formula  symmetry  system  theory  energy relative to the unstrained cell [meV/atom]  shear stress [GPa]
In3AlN3Sb  Pmm2  +1.2% shear strain between [100] and [001]  PET-OMat-S (machine-learned potential)  0.476  0.609